Simulation summary

isotropic Eliashberg theory in r2SCAN run on Tl₂Bi (P6̄2m, no. 189) finished: superconducting temperature by isotropic Eliashberg theory = 2.8 K
PET-OMat, anharmonic (SCPH), static frequency at 300 K, on a structure that the potential relaxed and DFT didn't run on Th₃ScPb₃Bi (R3m, no. 160), temperature: 300 finished: static frequency of the lowest optical mode at Γ at 300 K by SCPH in a learned potential = 42 cm⁻¹
DFT (r2SCAN) run on KHg (P1̄, no. 2) finished: density = 5.32 g/cm³, energy above competing phases = -22 meV/atom, cohesive energy = 0.92 eV/atom, states at Fermi level = 0.37 per eV per atom [experimental value: density = 5.41 g/cm³ (KHg type, triclinic, X-ray density, calculated from measured cell)]
hybrid DFT (HSE06) run on K₅H(CN₂)₂ (P4/ncc, no. 130) finished: calculated band gap = 5.15 eV